[ωB97M-V/SMD//B3LYP-D4] Si-O hydrolysis of Si(OH)3-OZr(OH)3 (Zr silicate cluster) aided by H3PO4(aq), 3 further explicit waters, etchant at 1 mol/L, associative path (remark: this method missed its lab check; the metal has fewer neighbors than in many solids, so may react far more easily than its film; the metal may hold too few waters; forms with a further bridge, which can be much lower, were left out): continuum solvation component of the Gibbs free energy barrier at 25 °C = -14.9 kJ/mol, zero-point component ΔE_ZPE of the Gibbs activation energy at 25 °C = 0.2 kJ/mol, thermal correction to ΔH‡ at 25 °C (ZPE not included) = -3.3 kJ/mol, activation entropy term −TΔS‡ at 25 °C = 7.0 kJ/mol
[ωB97M-V/SMD//B3LYP-D4] aqueous cleavage of the Sn-O bond of Sn(CH3)(OH)2-OSn(OH)2CH3 (a cluster model of a tin-oxo resist) by Cl⁻, 3 further explicit waters, etchant at 1 mol/L, a path on which the metal first binds the new group (remark: this method missed its lab check; the metal has fewer neighbors than in many solids, so may react far more easily than its film; the metal may hold too few waters; ωB97M-V's barriers on metals are below measured ones; forms with a further bridge, which can be much lower, were left out): continuum solvation component of the Gibbs free energy barrier at 25 °C = -2.6 kJ/mol, thermal correction to ΔH‡ at 25 °C (ZPE not included) = 1.1 kJ/mol, activation entropy term −TΔS‡ at 25 °C = -2.4 kJ/mol